monoclinic Y3Te2Se (C2/m) by r2SCAN+rVV10 -> density of states at the Fermi level with spin-orbit coupling 0.38 per eV per atom
tetragonal BaCu5AuP2 (P4/mmm) by DFT-r2SCAN -> density of states at the Fermi level with spin-orbit coupling 0.23 per eV per atom
monoclinic PtCuZn4 (C2/m) by DFT-r2SCAN -> density of states at the Fermi level with spin-orbit coupling 0.28 per eV per atom, E_coh (SOC) 2.75 eV atom⁻¹
tetragonal Sc3IrPd2 (P4/mmm) by DFT-r2SCAN -> density of states at the Fermi level with spin-orbit coupling 0.52 per eV per atom